DFT results

r2SCAN meta-GGA gives GeHfO4 (P21) (remark: doubtful) an orientationally averaged effective hole mass (harmonic average) of 2.788 m_0. DFT-LDA gives LiAlSe2 (Pna21) an orientationally averaged effective hole mass (harmonic average) of 0.567 m_0. DFT-LDA gives rhombohedral yttrium indium oxide YIn<sub>3</sub>O<sub>6</sub> (R3) (remark: doubtful) an orientationally averaged effective hole mass (harmonic average) of 3.019 m_0. DFT (PBEsol) predicts that cubic BaTiO3 (Pm-3m) (remark: doubtful) has an orientationally averaged effective hole mass (harmonic average) of 1.089 m_0. DFT (PBE) gives rhombohedral gallium aluminum nitride Ga<sub>5</sub>AlN<sub>6</sub> (R3) an orientationally averaged effective hole mass (harmonic average) of 0.478 m_0. vdW-DF-cx gives Ga3P2N (Cmc21) (+1.6% uniaxial strain along [001]) an orientationally averaged effective hole mass (harmonic average) of 0.284 m_0, a strain energy of 2.746 meV atom⁻¹ and a uniaxial stress (tension positive) of 3.131 GPa. PBE+D3(BJ) predicts that LiSbNF (R3m) has an orientationally averaged effective hole mass (harmonic average) of 1.669 m_0. DFT-LDA gives rhombohedral ZrSi<sub>5</sub>N<sub>8</sub> (R-3m) an orientationally averaged effective hole mass (harmonic average) of 0.630 m_0. PBE+D4 gives orthorhombic rubidium sodium lithium oxide RbNaLi<sub>2</sub>O<sub>2</sub> (Pmn2<sub>1</sub>) (-1.2% uniaxial strain along [001]) an orientationally averaged effective hole mass (harmonic average) of 1.865 m_0. r²SCAN+rVV10 predicts that rhombohedral Sb<sub>3</sub>AsSe<sub>3</sub> (R3m) (+1.2% uniaxial strain along [1-100]) (remark: doubtful) has an orientationally averaged effective hole mass (harmonic average) of 0.958 m_0. DFT (PBEsol) gives Se (P3121) an orientationally averaged effective hole mass (harmonic average) of 0.225 m_0. Experiment gives it a hole mass of 1.4 m_e (trigonal, density-of-states). DFT-LDA predicts that monoclinic Si<sub>5</sub>GeN<sub>8</sub> (Pm) has an orientationally averaged effective hole mass (harmonic average) of 1.028 m_0.